We ran PBEsol on rhombohedral HfNb₄C₂N₃ (space group R3m) ((0001) in-plane biaxial strain of -1.6%) and found that its atomic volume is 10.7 Å³/atom.